With PET-OMat-S (machine-learned potential), we obtain for cubic PtNiSi (F$\bar{4}$3m, cubic) (at p = 20 GPa) a volume per atom of 13.4 Å^3/atom.

With DFT-PBE, we obtain for cubic VSi (F$\bar{4}$3m, cubic) a volume per atom of 21.1 Å^3/atom.